Computed values

We ran r2SCAN+D3(BJ) on Pt2Se3S (space group P-3m1) and found that its mean atomic volume is 20.5 Å³/atom.
We ran r2SCAN+rVV10 on the (100) In2AlAsSb2 surface (space group I-4m2) (4.4 Å film) and found that its theoretical energy band gap is 1.22 eV.